Calculated properties

La5AsTe5 (space group C2/m) by r2SCAN+rVV10 → average Bader volume per La atom 24.0 Å³, average Bader volume per As atom 37.9 Å³, average Bader volume per Te atom 46.4 Å³
KFe4HC13O13 (space group Cc) by DFT-HSE06 → calculated Eg^dir 2.70 eV, bandgap calculated with spin–orbit coupling (SOC) 2.69 eV
KTlWF6 (space group P-31c) by r2SCAN+U → hole effective mass in the ab plane 6.5 m_e, hole effective mass along the c axis 4.8 m_e
Fe2Ir3Zn (space group P4/mmm) by DFT-r2SCAN → magnetic moment at the Fe site 3.43 Bohr magnetons